DFT-r2SCAN run on Rb3Y2PuO6 (space group C2/m) finished: electron density-of-states effective mass = 0.98 m_0, N_C (300 K) = 2.4e+19 per cm³, energy separation to the next conduction band of the same spin = 0.06 eV, effective hole mass for density of states calculations = 22 m_0, effective density of states in the valence band at 300 K = 2.7e+21 per cm³, spacing between the uppermost valence band and the next one of like spin = 0.00 eV
r²SCAN+rVV10 run on CsBiZnTe3 (space group Cmcm) finished: electron density-of-states effective mass = 0.92 m_0, N_C (300 K) = 2.2e+19 per cm³, energy separation to the next conduction band = 1.10 eV, hole eff. mass = 0.52 m_0, effective hole mass for density of states calculations = 0.80 m_0, effective density of states in the valence band at 300 K = 1.8e+19 per cm³
r²SCAN+rVV10 run on Sn3GeBr8 (space group R-3m) finished: electron density-of-states effective mass = 0.56 m_0, N_C (300 K) = 1.1e+19 per cm³, energy separation to the next conduction band = 0.89 eV, hole eff. mass = 1.7 m_0, effective hole mass for density of states calculations = 5.3 m_0, effective density of states in the valence band at 300 K = 3.1e+20 per cm³
DFT-r2SCAN run on TlSc(SO4)2 (space group C2/m) finished: electron density-of-states effective mass = 8.8 m_0, N_C (300 K) = 6.5e+20 per cm³, energy separation to the next conduction band = 0.10 eV, hole eff. mass = 5.2 m_0, effective hole mass for density of states calculations = 10 m_0, effective density of states in the valence band at 300 K = 7.9e+20 per cm³
DFT-r2SCAN run on Am(OH)3 (space group P63/m) finished: electron density-of-states effective mass = 27 m_0, N_C (300 K) = 3.6e+21 per cm³, energy separation to the next conduction band of the same spin = 0.00 eV, hole eff. mass = 28 m_0, effective hole mass for density of states calculations = 20 m_0, effective density of states in the valence band at 300 K = 2.2e+21 per cm³
r²SCAN+rVV10 run on Tl2SrPaBr8 (space group P2/m) finished: electron density-of-states effective mass = 7.1 m_0, N_C (300 K) = 4.7e+20 per cm³, energy separation to the next conduction band of the same spin = 0.00 eV, energy offset to the CBM of the other spin channel = 0.48 eV, effective hole mass for density of states calculations = 18 m_0, effective density of states in the valence band at 300 K = 1.9e+21 per cm³
DFT-r2SCAN run on Ba8PtSi2O14 (space group C2/m) finished: electron density-of-states effective mass = 8.0 m_0, N_C (300 K) = 5.7e+20 per cm³, energy separation to the next conduction band = 0.45 eV, hole eff. mass = 12 m_0, effective hole mass for density of states calculations = 11 m_0, effective density of states in the valence band at 300 K = 8.8e+20 per cm³
r²SCAN+rVV10 run on C8H10N2OS (space group P-1) finished: electron density-of-states effective mass = 4.5 m_0, N_C (300 K) = 2.4e+20 per cm³, energy separation to the next conduction band = 0.04 eV, hole eff. mass = 4.2 m_0, effective hole mass for density of states calculations = 6.0 m_0, effective density of states in the valence band at 300 K = 3.7e+20 per cm³
r²SCAN+rVV10 run on TlSrSeBr (space group R3m) finished: electron density-of-states effective mass = 0.40 m_0, N_C (300 K) = 6.3e+18 per cm³, energy separation to the next conduction band = 1.97 eV, hole eff. mass = 0.85 m_0, effective hole mass for density of states calculations = 0.94 m_0, effective density of states in the valence band at 300 K = 2.3e+19 per cm³
DFT-r2SCAN run on ZnIn2TiO6 (space group R3) finished: electron density-of-states effective mass = 0.41 m_0, N_C (300 K) = 6.6e+18 per cm³, energy separation to the next conduction band = 0.60 eV, hole eff. mass = 1.9 m_0, effective hole mass for density of states calculations = 3.3 m_0, effective density of states in the valence band at 300 K = 1.5e+20 per cm³
r²SCAN+U run on BaNiCo3O8 (space group R-3m) finished: electron density-of-states effective mass = 3.1 m_0, N_C (300 K) = 1.4e+20 per cm³, energy separation to the next conduction band of the same spin = 0.48 eV, energy offset to the CBM of the other spin channel = 0.97 eV, hole eff. mass = 0.68 m_0, effective hole mass for density of states calculations = 1.0 m_0
r²SCAN+rVV10 run on Rb6CdBr8 (space group Fm-3m) finished: electron density-of-states effective mass = 0.51 m_0, N_C (300 K) = 9.2e+18 per cm³, energy separation to the next conduction band = 1.70 eV, hole eff. mass = 21 m_0, effective hole mass for density of states calculations = 17 m_0, effective density of states in the valence band at 300 K = 1.7e+21 per cm³
r²SCAN+U run on SrTiVO5 (space group C2/c) finished: electron density-of-states effective mass = 0.79 m_0, N_C (300 K) = 1.8e+19 per cm³, energy separation to the next conduction band of the same spin = 0.44 eV, energy offset to the CBM of the other spin channel = 0.45 eV, hole eff. mass = 2.6 m_0, effective hole mass for density of states calculations = 2.0 m_0
DFT-r2SCAN run on ordered CaSe0.2S0.8 (space group C2/m) finished: electron density-of-states effective mass = 1.1 m_0, N_C (300 K) = 2.8e+19 per cm³, energy separation to the next conduction band = 1.17 eV, hole eff. mass = 0.80 m_0, effective hole mass for density of states calculations = 0.88 m_0, effective density of states in the valence band at 300 K = 2.1e+19 per cm³
DFT-r2SCAN run on LiS2 (space group P21/c) finished: electron density-of-states effective mass = 1.0 m_0, N_C (300 K) = 2.7e+19 per cm³, energy separation to the next conduction band = 0.07 eV, hole eff. mass = 1.5 m_0, effective hole mass for density of states calculations = 2.0 m_0, effective density of states in the valence band at 300 K = 7.2e+19 per cm³
r²SCAN+rVV10 run on Sr2HgO2I2 (space group C2/m) finished: electron density-of-states effective mass = 0.44 m_0, N_C (300 K) = 7.3e+18 per cm³, energy separation to the next conduction band = 1.65 eV, hole eff. mass = 1.0 m_0, effective hole mass for density of states calculations = 1.6 m_0, effective density of states in the valence band at 300 K = 5.1e+19 per cm³
DFT-r2SCAN run on Ba2ZnNpO6 (space group Fm-3m) finished: electron density-of-states effective mass = 30 m_0, N_C (300 K) = 4.1e+21 per cm³, energy separation to the next conduction band of the same spin = 0.00 eV, effective hole mass for density of states calculations = 35 m_0, effective density of states in the valence band at 300 K = 5.1e+21 per cm³, spacing between the uppermost valence band and the next one of like spin = 0.16 eV
r²SCAN+rVV10 run on ZnSn2Se4 (space group C2) finished: electron density-of-states effective mass = 0.27 m_0, N_C (300 K) = 3.4e+18 per cm³, energy separation to the next conduction band = 1.61 eV, hole eff. mass = 0.31 m_0, effective hole mass for density of states calculations = 0.53 m_0, effective density of states in the valence band at 300 K = 9.7e+18 per cm³
r²SCAN+rVV10 run on Sr3GeBr2 (space group Immm) finished: electron density-of-states effective mass = 0.45 m_0, N_C (300 K) = 7.6e+18 per cm³, energy separation to the next conduction band = 0.72 eV, hole eff. mass = 0.37 m_0, effective hole mass for density of states calculations = 0.70 m_0, effective density of states in the valence band at 300 K = 1.5e+19 per cm³
DFT-r2SCAN run on K2NiNp3O12 (space group C2/m) finished: electron density-of-states effective mass = 22 m_0, N_C (300 K) = 2.7e+21 per cm³, energy separation to the next conduction band of the same spin = 0.00 eV, energy offset to the CBM of the other spin channel = 0.03 eV, effective hole mass for density of states calculations = 21 m_0, effective density of states in the valence band at 300 K = 2.4e+21 per cm³
DFT-r2SCAN run on Na2Li2TcO4 (space group C2/m) finished: electron density-of-states effective mass = 15 m_0, N_C (300 K) = 1.5e+21 per cm³, energy separation to the next conduction band of the same spin = 0.23 eV, hole eff. mass = 30 m_0, effective hole mass for density of states calculations = 21 m_0, effective density of states in the valence band at 300 K = 2.4e+21 per cm³
DFT-r2SCAN run on Ca4RuO6 (space group R-3c) finished: electron density-of-states effective mass = 11 m_0, N_C (300 K) = 9.5e+20 per cm³, energy separation to the next conduction band of the same spin = 0.00 eV, hole eff. mass = 2.1 m_0, effective hole mass for density of states calculations = 2.2 m_0, effective density of states in the valence band at 300 K = 8.2e+19 per cm³
r²SCAN+U+rVV10 run on K4VBr6 (space group R-3c) finished: electron density-of-states effective mass = 12 m_0, N_C (300 K) = 9.9e+20 per cm³, energy separation to the next conduction band of the same spin = 0.00 eV, effective hole mass for density of states calculations = 25 m_0, effective density of states in the valence band at 300 K = 3.2e+21 per cm³, spacing between the uppermost valence band and the next one of like spin = 0.00 eV
r²SCAN+U run on VWO4 (space group P-1) finished: electron density-of-states effective mass = 4.2 m_0, N_C (300 K) = 2.2e+20 per cm³, energy separation to the next conduction band of the same spin = 0.06 eV, hole eff. mass = 6.9 m_0, effective hole mass for density of states calculations = 6.3 m_0, effective density of states in the valence band at 300 K = 4e+20 per cm³
r²SCAN+rVV10 run on TlErCdCl6 (space group P-31c) finished: electron density-of-states effective mass = 0.77 m_0, N_C (300 K) = 1.7e+19 per cm³, energy separation to the next conduction band = 0.14 eV, hole eff. mass = 1.3 m_0, effective hole mass for density of states calculations = 2.4 m_0, effective density of states in the valence band at 300 K = 9.3e+19 per cm³
DFT-r2SCAN run on Nb2Pt3S8 (space group Pbam) finished: electron density-of-states effective mass = 1.2 m_0, N_C (300 K) = 3.4e+19 per cm³, energy separation to the next conduction band = 0.00 eV, hole eff. mass = 1.3 m_0, effective hole mass for density of states calculations = 2.0 m_0, effective density of states in the valence band at 300 K = 7.3e+19 per cm³
r²SCAN+U run on CoCr2Ti3(PO4)6 (space group P1) finished: electron density-of-states effective mass = 10 m_0, N_C (300 K) = 7.9e+20 per cm³, energy separation to the next conduction band of the same spin = 0.05 eV, energy offset to the CBM of the other spin channel = 0.02 eV, hole eff. mass = 13 m_0, effective hole mass for density of states calculations = 7.9 m_0
DFT-r2SCAN run on Ti2RhIrSb2 (space group Pm) finished: electron density-of-states effective mass = 1.5 m_0, N_C (300 K) = 4.7e+19 per cm³, energy separation to the next conduction band = 0.00 eV, hole eff. mass = 0.98 m_0, effective hole mass for density of states calculations = 3.1 m_0, effective density of states in the valence band at 300 K = 1.4e+20 per cm³
r²SCAN+U run on Bi2ZnCoO6 (space group R3) finished: electron density-of-states effective mass = 1.2 m_0, N_C (300 K) = 3.2e+19 per cm³, energy separation to the next conduction band of the same spin = 2.29 eV, hole eff. mass = 7.5 m_0, effective hole mass for density of states calculations = 16 m_0, effective density of states in the valence band at 300 K = 1.5e+21 per cm³
r²SCAN+rVV10 run on GeSbP (space group Pm) finished: electron density-of-states effective mass = 0.84 m_0, N_C (300 K) = 1.9e+19 per cm³, energy separation to the next conduction band = 0.44 eV, hole eff. mass = 0.40 m_0, effective hole mass for density of states calculations = 1.3 m_0, effective density of states in the valence band at 300 K = 3.8e+19 per cm³
DFT-r2SCAN run on TlSrRhF6 (space group Imma) finished: electron density-of-states effective mass = 3.8 m_0, N_C (300 K) = 1.8e+20 per cm³, energy separation to the next conduction band = 0.98 eV, hole eff. mass = 5.9 m_0, effective hole mass for density of states calculations = 4.9 m_0, effective density of states in the valence band at 300 K = 2.7e+20 per cm³
r²SCAN+rVV10 run on K2AcNpTe4 (space group P2/m) finished: electron density-of-states effective mass = 1.2 m_0, N_C (300 K) = 3.2e+19 per cm³, energy separation to the next conduction band of the same spin = 0.04 eV, hole eff. mass = 1.9 m_0, effective hole mass for density of states calculations = 1.9 m_0, effective density of states in the valence band at 300 K = 6.6e+19 per cm³